First-principles data

α-cristobalite SiO2(101) with 4.9 single silanols per nm², band of the Ru-C stretch of C bonded to O and Ru (one mode per cell) at the reacting site after the step O-Ru(C5H5)(CO)2* + H2O → O-Ru(OH)(CO)2* + CpH (earlier: RuCpEt(CO)2 binds at O-H and loses Et as C2H6), 1.6 nm² cell by r2SCAN+rVV10 (remark: the product may have lower forms) => mean length of the stretching bonds 1.794 Å, Cartesian force constant between the bond's two atoms (along the bond) 20.5 eV/Å², share of the named motion in the band 72 %